[WC] VRuCuZn (space group F-43m, cubic): density of states within about 0.2 eV of the Fermi level = 1.103 states/eV per atom, mean Fermi velocity = 2.592 10⁵ m/s, spin polarisation near the Fermi level = 9.77 %, largest spin moment on one atom = 0.286 μB
[LDA] MgPt4AgSb (space group P4/mmm, tetragonal): density of states within about 0.2 eV of the Fermi level = 0.265 states/eV per atom
[rev-vdW-DF2] C2SiGe3 (space group Imm2): density of states within about 0.2 eV of the Fermi level = 0.163 states/eV per atom
[MGGAC] SnVGe2 (space group Pmc21, orthorhombic), on the lattice of SnSiGe2: density of states within about 0.2 eV of the Fermi level = 0.601 states/eV per atom, spin polarisation near the Fermi level = 1.36 %, largest spin moment on one atom = 1.798 μB
[HSE] RuCuAl2 (space group R3m): density of states within about 0.2 eV of the Fermi level = 0.316 states/eV per atom
[rSCAN] Ru2IrAg (space group Pmmm, orthorhombic): density of states within about 0.2 eV of the Fermi level = 1.098 states/eV per atom, mean Fermi velocity = 3.563 10⁵ m/s
[MS2] RhNiCu6 (space group P4/mmm, tetragonal): density of states within about 0.2 eV of the Fermi level = 0.739 states/eV per atom
[HSE] V6WMo (space group P4/mmm): density of states within about 0.2 eV of the Fermi level = 1.126 states/eV per atom
[r²SCAN] Mg2Y2Au2AgZn (space group P-4m2, tetragonal), on the lattice of Mg2Sc2Au2AgZn: density of states within about 0.2 eV of the Fermi level = 0.497 states/eV per atom
[MS0] MoTiSiGe3 (space group C2): density of states within about 0.2 eV of the Fermi level = 0.408 states/eV per atom
[GGA-PBEsol] WNi3Ga2 (space group P4/mmm, tetragonal): density of states within about 0.2 eV of the Fermi level = 0.607 states/eV per atom, shear modulus (Hill average) = 74.78 GPa, Young's modulus (Hill average) = 200.4 GPa, elastic constant C11 = 307.1 GPa, elastic constant C12 = 147.2 GPa, elastic constant C13 = 188.9 GPa
[HSE] CaLaNi2Si4 (space group Amm2, orthorhombic), +3% biaxial strain in the (100) plane, other dimensions held: density of states within about 0.2 eV of the Fermi level = 0.320 states/eV per atom, energy relative to the unstrained cell = 22.39 meV/atom, mean in-plane stress, positive in tension = 6.303 GPa
[LDA] Ca4GeAs (space group P4/mmm, tetragonal), on the lattice of Ca4SnAs: density of states within about 0.2 eV of the Fermi level = 0.588 states/eV per atom
[r²SCAN+SOC] SrCu (space group R-3m): density of states within about 0.2 eV of the Fermi level = 0.539 states/eV per atom, mean Fermi velocity = 5.208 10⁵ m/s
[HSE] ZrPd3Au2 (space group Cmmm, orthorhombic), +2% biaxial strain in the (001) plane, other dimensions held: density of states within about 0.2 eV of the Fermi level = 0.280 states/eV per atom, energy relative to the unstrained cell = 13.65 meV/atom, mean in-plane stress, positive in tension = 6.200 GPa
[GGA-PBEsol] HfZr3Zn2 (space group P4mm, tetragonal): density of states within about 0.2 eV of the Fermi level = 1.018 states/eV per atom, shear modulus (Hill average) = 36.71 GPa, Young's modulus (Hill average) = 98.99 GPa, elastic constant C11 = 147.9 GPa, elastic constant C12 = 76.04 GPa, elastic constant C13 = 102.3 GPa
[HISS] SrZnInAl2 (space group Imm2, orthorhombic), on the lattice of SrZnInGa2: density of states within about 0.2 eV of the Fermi level = 0.180 states/eV per atom
[HSE] ScAgZn2 (space group Fm-3m, cubic): density of states within about 0.2 eV of the Fermi level = 0.317 states/eV per atom, mean Fermi velocity = 7.029 10⁵ m/s
[LDA] Fe2Pd3Cu (space group P4/mmm, tetragonal), on the lattice of Fe2Pd3Au: density of states within about 0.2 eV of the Fermi level = 0.751 states/eV per atom, spin polarisation near the Fermi level = -54.58 %, largest spin moment on one atom = 3.179 μB
[r²SCAN+SOC] CaPtN (space group P42/mmc, tetragonal): density of states within about 0.2 eV of the Fermi level = 0.292 states/eV per atom
[r²SCAN] L12 CrNi3 (space group Pm-3m), -2% uniaxial strain along [001]: density of states within about 0.2 eV of the Fermi level = 1.038 states/eV per atom, mean Fermi velocity = 2.182 10⁵ m/s, spin polarisation near the Fermi level = 80.71 %, largest spin moment on one atom = 2.655 μB, energy relative to the unstrained cell = 1.806 meV/atom, uniaxial stress, positive in tension = -2.925 GPa
[GGA-PBEsol] Ti2Se (space group P63/mmc, hexagonal), -3.6% biaxial strain in the (0001) plane: density of states within about 0.2 eV of the Fermi level = 0.503 states/eV per atom, energy relative to the unstrained cell = 29.88 meV/atom, mean in-plane stress, positive in tension = -8.464 GPa
[r²SCAN+rVV10] TiPtRhZn (space group I-4m2), on the lattice of TiPtNiZn: density of states within about 0.2 eV of the Fermi level = 0.384 states/eV per atom, mean Fermi velocity = 6.062 10⁵ m/s
[GGA-PBEsol] Al2PtPd (space group P4/mmm, tetragonal): density of states within about 0.2 eV of the Fermi level = 0.332 states/eV per atom, mean Fermi velocity = 9.272 10⁵ m/s, shear modulus (Hill average) = 44.10 GPa, Young's modulus (Hill average) = 122.6 GPa, elastic constant C11 = 202.3 GPa, elastic constant C12 = 180.2 GPa
[HSE] IrPt (space group R-3m, rhombohedral), on the lattice of IrRh: density of states within about 0.2 eV of the Fermi level = 0.935 states/eV per atom, mean Fermi velocity = 6.403 10⁵ m/s
[LDA] NiAs-type ScTe (space group P63/mmc), -1% uniaxial strain along [1-100]: density of states within about 0.2 eV of the Fermi level = 0.780 states/eV per atom, mean Fermi velocity = 3.219 10⁵ m/s, energy relative to the unstrained cell = 0.589 meV/atom, uniaxial stress, positive in tension = -0.707 GPa
[WC] MgLuNi2P2 (space group P-3m1), on the lattice of MgLaNi2P2: density of states within about 0.2 eV of the Fermi level = 0.615 states/eV per atom
[r²SCAN] PtPdSi (space group P4/nmm, tetragonal): density of states within about 0.2 eV of the Fermi level = 0.127 states/eV per atom, Drude plasma energy (mean over directions) = 3.570 eV, Drude plasma energy (in the basal plane) = 3.766 eV, Drude plasma energy (along c) = 3.142 eV, resistivity times mean free path, ρλ (mean over directions) = 33.12 10⁻¹⁶ Ω m², resistivity times mean free path, ρλ (in the basal plane) = 29.56 10⁻¹⁶ Ω m²
[GGA-PBEsol] TiFeCoSi (space group F-43m, cubic), +1.5% biaxial strain in the (001) plane: density of states within about 0.2 eV of the Fermi level = 0.495 states/eV per atom, mean Fermi velocity = 2.161 10⁵ m/s, spin polarisation near the Fermi level = 92.90 %, largest spin moment on one atom = 0.592 μB, energy relative to the unstrained cell = 4.601 meV/atom, mean in-plane stress, positive in tension = 4.236 GPa
[optB88-vdW] AgCuIn2Bi2 (space group F222, orthorhombic): density of states within about 0.2 eV of the Fermi level = 0.418 states/eV per atom
[LDA] Hf2Mn3Ga (space group R-3m, rhombohedral), -0.5% biaxial strain in the (0001) plane: density of states within about 0.2 eV of the Fermi level = 0.981 states/eV per atom, energy relative to the unstrained cell = 0.910 meV/atom, mean in-plane stress, positive in tension = -1.973 GPa
[HSE] Ta2WSiC4 (space group P3m1, trigonal), +1.6% biaxial strain in the (0001) plane, other dimensions held: density of states within about 0.2 eV of the Fermi level = 0.378 states/eV per atom, energy relative to the unstrained cell = 9.685 meV/atom, mean in-plane stress, positive in tension = 7.411 GPa